DFT results

compound, symmetry, case, theory, remark, result
hexagonal ZrScN, No. 187, magnesium interstitial defect (Mg_i), DFT (r2SCAN), with the framework broken, binding energy (BE) of one additional Mg atom -0.61 eV
Ba2Zn5Ge3, P4mm, -, r2SCAN+rVV10, -, net spin moment 0.00 μB per atom